Calculated properties

| Crystal | Space group | System | Functional | Result |
|---|---|---|---|---|
| Mo2Al3Si | C2, monoclinic | - | DFT (r2SCAN) | magnetic moment 0.00 μB per atom |
| Ni3MnFe2O8 | R-3m, rhombohedral | - | DFT (r2SCAN) | volume 10.0 Å³ per atom |
| RbCoFe3O7 | P3, trigonal | - | r2SCAN+U | density 4.44 g/cm³; energy above competing phases 32 meV/atom |
| Ca2Mn3O8 | R-3m, rhombohedral | - | r2SCAN+rVV10 | calculated band gap 1.87 eV |
| SrCaHf2O6 | R3, rhombohedral | - | DD-RSH-CAM with spin-orbit coupling | calculated excess of the least direct gap over the band gap by DD-RSH-CAM 0.07 eV |
| AcCuSe2 | P21/c, monoclinic | - | DFT (r2SCAN) | magnetic moment 0.00 μB per atom |
| Li2CdPb | R3m, rhombohedral | - | DFT (r2SCAN) | density 6.80 g/cm³; energy above competing phases 41 meV/atom; cohesive energy 2.02 eV/atom; states at Fermi level 0.29 per eV per atom |
| ZnCo(SeO3)2 | P21, monoclinic | - | r2SCAN+U | volume 14.9 Å³ per atom |
| LiNbTeO6 | R3, rhombohedral | - | DFT (r2SCAN) | magnetic moment 0.00 μB per atom |
| Sr2EuGa6 | P6/mmm | - | DFT (r2SCAN) | volume 25.1 Å³ per atom |
| cryolite-type Na3YCl6 | P21/c, monoclinic | - | DFT (PBE) | magnetic moment 0.00 μB per atom |
| Pa2Ru3Ge | R-3m, rhombohedral | - | DFT (r2SCAN) | density 13.28 g/cm³; energy above competing phases 41 meV/atom; cohesive energy 6.48 eV/atom; states at Fermi level 0.91 per eV per atom |
| Ba2LaTaO6 | Fm-3m, cubic | - | DFT (r2SCAN) | density 6.97 g/cm³; energy above competing phases 24 meV/atom; cohesive energy 6.65 eV/atom |
| Co3NiN | Pm-3m | - | DFT (r2SCAN) | density 8.17 g/cm³; energy above competing phases 97 meV/atom; cohesive energy 4.65 eV/atom; states at Fermi level 0.99 per eV per atom |
| V2FeH6 | Fm-3m | - | DFT (r2SCAN) | calculated band gap 0.00 eV |
| Ni2GaSi | Fm-3m, cubic | NM calculation | DFT (r2SCAN) | volume 11.4 Å³ per atom |